Calculated properties

tetragonal SnPb₂Se₂Te (I4/mmm) / MACE-MPA-0 (machine-learned potential) / elastic stiffness constant C44: 10.16 GPa / VRH Poisson's ratio: 0.296 / polycrystalline longitudinal elastic wave velocity v_l: 3.002 km/s / polycrystalline shear wave velocity: 1.617 km/s / elastic-constant Debye temperature T_D: 171.0 K
rhombohedral AlLiPI (R3m) / r2SCAN (remark: doubtful: the average over energy may be far from the value at the Fermi level itself, and can even change the other way) / average DOS within approximately ±0.4 eV of the Fermi level: 0.124 states/eV per atom
MoWTa, (010) slab, about 14 Å thick (on the ordered crystal's own axes), with Ti for the outermost Mo / AM05 / theoretical VBM–CBM gap: 0.0 eV
Ga2NAs (P-4m2), neutral Ga-on-As antisite, 32-atom cell / LDA / largest on-site spin moment: 0.000 μ_B